Calculated properties

Within PBE0@PBE, ordered W₀.₇₅Mo₀.₂₅O₃ in Pmm2 (+2.4% uniaxial strain along [010], other dimensions held) is found to have a calculated band gap of 2.56 eV.